DFT results

Task: estimate the r²SCAN result for ZnGeAsP [R3m].
Answer: mean Zn Bader volume 14.8 Å^3, mean Ge Bader volume 18.8 Å^3, mean As Bader volume 27.1 Å^3 and mean P Bader volume 24.9 Å^3

Q: What does r²SCAN give for Nb₇Zn₆ [R3̄m]?
A: The mean Nb Bader volume is 17.1 Å^3 and the mean Zn Bader volume is 14.6 Å^3.

Task: estimate the r²SCAN result for Ba₃CeSn₂O₉ [P3̄m1].
Answer: mean Ba Bader volume 23.0 Å^3, mean Ce Bader volume 14.7 Å^3, mean Sn Bader volume 9.7 Å^3 and mean O Bader volume 13.9 Å^3

Task: estimate the r²SCAN result for ZnAu₂F₈ [P2₁/c].
Answer: mean Zn Bader volume 8.6 Å^3, mean Au Bader volume 17.4 Å^3 and mean F Bader volume 13.8 Å^3

Q: What does r²SCAN give for Ba₂Pt₆SnSb [C2/m]?
A: The mean Ba Bader volume is 26.7 Å^3, the mean Pt Bader volume is 24.3 Å^3, the mean Sn Bader volume is 19.9 Å^3 and the mean Sb Bader volume is 21.7 Å^3.

Q: What does r²SCAN give for Na₂Cu₂CrTe₄ [C2/m]?
A: The mean Na Bader volume is 10.4 Å^3, the mean Cu Bader volume is 14.8 Å^3, the mean Cr Bader volume is 12.5 Å^3 and the mean Te Bader volume is 39.6 Å^3.

Q: What does r²SCAN give for CuMgVO₄ [Cmcm]?
A: The mean Cu Bader volume is 11.8 Å^3, the mean Mg Bader volume is 4.8 Å^3, the mean V Bader volume is 7.3 Å^3 and the mean O Bader volume is 13.2 Å^3.

Q: What does r²SCAN+rVV10 give for YScBr6 [C2]?
A: The mean Y Bader volume is 14.6 Å^3, the mean Sc Bader volume is 10.3 Å^3 and the mean Br Bader volume is 38.5 Å^3.

Task: estimate the r²SCAN result for Mg2InAl [Pmmm].
Answer: mean Mg Bader volume 7.4 Å^3, mean In Bader volume 35.7 Å^3 and mean Al Bader volume 32.4 Å^3

Task: estimate the r²SCAN result for Sr₂InSn₂ [P4/mnc].
Answer: mean Sr Bader volume 21.7 Å^3, mean In Bader volume 36.5 Å^3 and mean Sn Bader volume 40.7 Å^3

Q: What does r²SCAN give for LiTl2AgF8 [P-1]?
A: The mean Li Bader volume is 3.6 Å^3, the mean Tl Bader volume is 14.8 Å^3, the mean Ag Bader volume is 18.5 Å^3 and the mean F Bader volume is 14.1 Å^3.

Q: What does r²SCAN give for LaScF₆ [Fm3̄m]?
A: The mean La Bader volume is 19.7 Å^3, the mean Sc Bader volume is 8.2 Å^3 and the mean F Bader volume is 17.9 Å^3.

Q: What does r²SCAN give for HfTiRhIr [F4̄3m]?
A: The mean Hf Bader volume is 12.3 Å^3, the mean Ti Bader volume is 9.7 Å^3, the mean Rh Bader volume is 19.3 Å^3 and the mean Ir Bader volume is 23.2 Å^3.

Task: estimate the r²SCAN result for La₃PtSi₂ [Pnma].
Answer: mean La Bader volume 25.2 Å^3, mean Pt Bader volume 26.7 Å^3 and mean Si Bader volume 29.5 Å^3

Task: estimate the r²SCAN result for BaMg₂GeSi [I4mm].
Answer: mean Ba Bader volume 27.7 Å^3, mean Mg Bader volume 7.6 Å^3, mean Ge Bader volume 39.3 Å^3 and mean Si Bader volume 39.1 Å^3

Task: estimate the r²SCAN+rVV10 result for Tl₅Ag₃(P₂S₆)₂ [C2/c].
Answer: mean Tl Bader volume 29.7 Å^3, mean Ag Bader volume 20.4 Å^3, mean P Bader volume 11.0 Å^3 and mean S Bader volume 26.6 Å^3

Task: estimate the r²SCAN result for LaRhCuAl₂ [P4/nmm].
Answer: mean La Bader volume 21.8 Å^3, mean Rh Bader volume 24.8 Å^3, mean Cu Bader volume 25.0 Å^3 and mean Al Bader volume 10.9 Å^3

Task: estimate the r²SCAN result for YHfCo₂Zn [Imm2].
Answer: mean Y Bader volume 14.6 Å^3, mean Hf Bader volume 16.5 Å^3, mean Co Bader volume 17.9 Å^3 and mean Zn Bader volume 16.9 Å^3

Q: What does r²SCAN give for VRh₄Zn₃ [R3̄m]?
A: The mean V Bader volume is 9.1 Å^3, the mean Rh Bader volume is 16.4 Å^3 and the mean Zn Bader volume is 10.6 Å^3.

Task: estimate the r²SCAN result for V₅Fe₆Al [Immm].
Answer: mean V Bader volume 10.5 Å^3, mean Fe Bader volume 15.0 Å^3 and mean Al Bader volume 8.2 Å^3

Q: What does r²SCAN give for NaLiAlTi(PO4)3 [C2]?
A: The mean Na Bader volume is 9.3 Å^3, the mean Li Bader volume is 3.6 Å^3, the mean Al Bader volume is 3.2 Å^3, the mean Ti Bader volume is 6.7 Å^3, the mean P Bader volume is 2.7 Å^3 and the mean O Bader volume is 15.6 Å^3.

Q: What does r²SCAN give for La₄Pd₂In₅ [P2/m]?
A: The mean La Bader volume is 24.0 Å^3, the mean Pd Bader volume is 24.7 Å^3 and the mean In Bader volume is 31.4 Å^3.

Q: What does r²SCAN give for CoIr₃ [I4/mmm]?
A: The mean Co Bader volume is 9.3 Å^3 and the mean Ir Bader volume is 15.0 Å^3.

Task: estimate the r²SCAN result for arsenic [Pm3̄m].
Answer: mean As Bader volume 19.8 Å^3